Computed values

Q: What does r2SCAN meta-GGA give for KY$_2$AgO$_5$ (space group P4/mbm, #127)?
A: The D$_{calc}$ is 5.42 g/cm³, the energy relative to competing phases is 58 meV per atom and the cohesive energy per atom is 5.35 eV/atom.

Q: What does r2SCAN meta-GGA give for Cu$_2$TiTeS$_2$ (space group P$\bar{3}$m1, #164)?
A: The D$_{calc}$ is 5.25 g/cm³, the energy relative to competing phases is 171 meV per atom, the cohesive energy per atom is 4.10 eV/atom and the total DOS at the Fermi energy is 0.53 per eV per atom.

Task: estimate the r2SCAN meta-GGA result for CuSi2P3 (space group Cc).
Answer: D$_{calc}$ 3.30 g/cm³, energy relative to competing phases -100 meV per atom and cohesive energy per atom 4.18 eV/atom

Q: What does r2SCAN meta-GGA give for Ba$_2$SrH$_4$(CN$_2$) (space group P4/mbm, #127)?
A: The D$_{calc}$ is 3.79 g/cm³, the energy relative to competing phases is 34 meV per atom and the cohesive energy per atom is 3.98 eV/atom.